Calculated properties

With GGA-PBEsol, we obtain for the (010) surface of ZrTiC2 [Pmmn] (6.8 Å film) a surface energy of 1.8 J m-2. With r2SCAN+rVV10, we obtain for a sheet of WSSe [R3m] (1 layer) (remark: doubtful: it includes the strain energy of another functional's geometry) an enthalpy of formation of -0.7 eV per atom. With GGA-PBE, we obtain for RuFe(110) [Pm-3m, No. 221] (t_film = 10.5 Å) a ⟨d_NN⟩ of 2.526 Å, a film thickness (nucleus to nucleus) of 8.599 Å and a closest atom–atom distance of 2.466 Å. Calculations on TaVTe5Se3 [P1, No. 1] with GGA-PBE yield a calculated density of 6.827 g/cc, a ⟨d_NN⟩ of 2.728 Å, a lattice parameter a of 6.238 Å, a b-axis length of 6.400 Å, a lattice parameter c of 6.745 Å and a mean interatomic distance between tellurium and its 5 nearest neighbouring atoms of 2.973 Å.